DFT results

interstitial C near the interface of nitrided SiO2 on the polar faces of 4H-SiC (5.4 Å into the 4H-SiC from interface 2, the C face, (000-1), of 4H-SiC against nitrided SiO2, bonded to 1 C + 2 Si at charge +2, bonded to 4 Si at charge -2) was studied in HISS (remark: one site in one model; shallow levels aren't counted; the defect moves or rebonds away from this site; its depth differs with its charge), where its stable charge state q at E_F = E_V (4H-SiC) equals 2 e and its stable charge state for E_F at the 4H-SiC conduction band minimum equals -2 e.